{"formula": "NHNH* dissociation to 2 NH* on Ir(100)", "xc": "rev-vdW-DF2", "remark": "not checked against measurements", "reaction energy for separately adsorbed reactants and products [eV]": -0.54}